Calculated properties

Tl2Pt (space group I4/mcm), compare: mixture; LDA against the same mixture relaxed again; LDA energy relative to the mixture of competing phases 5 meV per atom
SnCu2Li (space group P6_3/mmc), compare: mixture; LDA against the same mixture relaxed again; LDA energy relative to the mixture of competing phases 2 meV per atom